Calculated properties

Task: estimate the DFT-HSE06 result for Pb3SnSeTe3 in R3m, no. 160 (remark: doubtful: the cell may not be fully relaxed).
Answer: calculated widest gap near the Fermi level 0.836 eV and calculated gap between filled and empty levels 0.836 eV

Q: What does r2SCAN+SOC give for the (1 1 0) face of TiW3 in Fm-3m, no. 225 (8.9 Å film)?
A: The calculated band gap is 0.00 eV.

Task: estimate the DFT-r2SCAN result for the point defect Ag_Ti (8-fold site) in hexagonal Ti5Si3 (1 in 30).
Answer: substitution energy 2.66 eV

Task: estimate the PET-OMat-S (machine-learned potential) result for IrCo6 in P-6m2, no. 187.
Answer: bulk modulus 188 GPa